A Zn atom (bonded to 4 O; to 3 O without the defect; 2.18 Å from the defect) at an O vacancy (charge +2; the missing O was bonded to 1 Ga and 2 Zn; nearest metals Zn at 2.2 Å, Ga at 2.3 Å, Zn at 2.5 Å, Zn at 3.1 Å and Ga at 3.7 Å) in low-density a-InGaZnO4 model with ρ = 5.53 g·cm⁻³ was studied in DFT (r2SCAN) (remark: such values missed their lab check; a learned potential made the glass), where its C_Q(⁶⁷Zn) equals -28.3 MHz and its quadrupolar asymmetry parameter η_Q equals 0.54.

Within DFT (r2SCAN), an O atom (neighbours In at 2.11 Å (which has 5 O), In at 2.11 Å (6 O), In at 2.14 Å (4 O); 2.98 Å from the defect) at an O vacancy (charge +1; the missing O was bonded to 3 In; nearest metals In at 1.9 Å, In at 2.2 Å, In at 2.3 Å, Ga at 3.0 Å and Zn at 3.1 Å) in non-crystalline In–Ga–Zn oxide with [In]:[Ga]:[Zn] = 4:2:3 (remark: not checked against measurements; a learned potential made the glass; it may ionize in a larger cell; this form is never the stable one in HSE06) is found to have an isotropic ¹⁷O hyperfine constant a_iso of -53.4 MHz, a ¹⁷O hyperfine coupling A_xx (smallest-magnitude principal value) of -43.6 MHz, an intermediate-magnitude principal component of the oxygen-17 hyperfine interaction of -44.1 MHz and a ¹⁷O hyperfine coupling A_zz (largest-magnitude principal value) of -72.5 MHz.

Within r2SCAN-D4//ωB97X-D3(BJ), the gas-phase dissociation BMe2I → BMe2 + I (remark: not checked against measurements) is found to have a bond dissociation energy at 0 K of 3.59 eV.

The reaction Ru(EtCp)(dmpd) → C14H19Ru* + H* (by C-H scission; Ru(EtCp)(dmpd) = (2,4-dimethylpentadienyl)(ethylcyclopentadienyl)ruthenium) at a full inhibitor layer of aniline (bound by aniline → C6H6N* + ½ H2; 1.9 per nm²) on bare Ru(0001) (1.57 nm² cell) was studied in r2SCAN+rVV10 (remark: not checked against measurements), where its E_TS relative to the separated reactants equals -0.68 eV, its energy barrier with respect to the adsorbed state equals 0.41 eV, its ΔE_TS, inhibited minus uninhibited surface, each at its best site equals 0.97 eV and its ΔE_rxn (separated reactants → adsorbed products) equals -1.42 eV.